Calculated properties

Compound & Case & measured & Functional & a [angstrom] & Unit cell dimension c [angstrom] & ρ_calc [g cm⁻³] & Mean distance to the closest neighbouring atom [angstrom] & Distance from zirconium to the closest atom in its first coordination shell [angstrom] & Distance from Zr to its farthest first-shell neighbor [angstrom] \\
\hline
1T-Te2Zr & -1.6% uniaxial strain along [1-100] & unstrained Te2Zr (CdI2 type, P-3m1): a = 3.95 Å; unstrained Te2Zr (P-3m1): density = 6.38 g/cm³ & r2SCAN+D3(BJ) & 3.939 & 6.727 & 6.304 & 2.890 & 2.890 & 2.901 \\